Task: estimate the r²SCAN result for triclinic Ag2CdHgAs2S6 (P1).
Answer: computed smallest direct gap 1.724 eV